W(110) with adsorbed CHOH
functional: optB88-vdW//rev-vdW-DF2
remark: the same calculation in rev-vdW-DF2 missed its lab check; some starts fell apart, so it may be short-lived
formation energy w.r.t. CH$_4$(g) + H$_2$O(g) + H$_2$(g): 0.85 eV

an adatom of H on free-standing monolayer SnSe (puckered)
functional: rev-vdW-DF2
remark: not checked against measurements
neutral defect formation energy referenced to H$_2$ gas: 1.16 eV

bare Pt(111), tricarbonyl(trimethylenemethane)ruthenium adsorbed on a full inhibitor layer of (dimethylamino)trimethylsilane (bound by SiMe3(NMe2) → SiC5H14N* + ½ H2; 1.8 per nm²), less one molecule per cell,, 1.67 nm² cell
functional: transition-state theory on optB88-vdW//r2SCAN+rVV10
remark: not checked against measurements; with estimated vibrations
activation energy for molecular desorption from the Arrhenius equation at 250 °C: 3.52 eV
log10(k$_{des}$/s⁻¹) for molecular desorption at 150 °C: -23.1
log10(k$_{des}$/s⁻¹) for molecular desorption at 250 °C: -15.0
log10(k$_{des}$/s⁻¹) for molecular desorption at 350 °C: -9.6

TiP-type HfP, r2SCAN-relaxed structure
functional: LAK + Boltzmann transport with a constant relaxation time
remark: the same calculation in r2SCAN missed its lab check on Hall coefficients for a constant mean free path
ordinary Hall effect (OHE) coefficient in a weak a-axis magnetic field at 295 K (negative for electrons): -17.9 ×10⁻¹⁰ m³/C
ordinary part of the weak-field Hall coefficient at 295 K for H//c (R$_H$ < 0 if electron-like): -5.92 ×10⁻¹⁰ m³/C
direction-averaged ordinary low-field Hall coefficient R$_H$ at 295 K (negative for electrons): -13.9 ×10⁻¹⁰ m³/C

CH$_3$OH* → CH$_3$* + OH* on Ni-terminated δ-Ni$_2$Si(100) (lattice parameters b < a < c)
functional: r2SCAN+rVV10//rev-vdW-DF2
remark: not checked against measurements
reaction energy at infinite separation of the adsorbed species: -0.89 eV

gaseous SeBr(NH2), name: amidobromoselenium
functional: binary-encounter-Bethe (BEB) theory on Hartree-Fock orbitals with an ωB97M-V threshold
remark: not checked against measurements
electron-impact TICS at 10 eV: 0.237 Å²
electron-impact TICS at 12 eV: 0.839 Å²
electron-impact TICS at 15 eV: 2.46 Å²
electron-impact TICS at 20 eV: 4.94 Å²
electron-impact TICS at 30 eV: 8.04 Å²
electron-impact TICS at 50 eV: 10.3 Å²

clean Cu(111), methoxo(methyl)bis(methylcyclopentadienyl)hafnium adsorbed on a full inhibitor layer of acetic acid (bound by AcOH → C2H3O2* + ½ H2; 6.7 per nm²), A = 1.48 nm² per cell
functional: transition-state theory on optB88-vdW//r2SCAN+rVV10
remark: not checked against measurements; with estimated vibrations
log10(k$_{des}$/s⁻¹) for molecular desorption at 150 °C: 10.6
log10(k$_{des}$/s⁻¹) for molecular desorption at 250 °C: 12.2

diamond (C), interstitial O atom (O$_{\mathrm{i}}$), zero net charge
functional: PBEsol (partly with r2SCAN force constants) + T-matrix
remark: not checked against measurements; from a small supercell, whose images affect the defect strongly
resonant frequency of phonon–defect scattering: 4.1 THz